Simulation summary

Crystal, Space group, System, Functional, Cell volume per atom [A^3/atom]
In4AlP4Sb, Imm2, +3% biaxial strain in the (001) plane, MS0, 27.0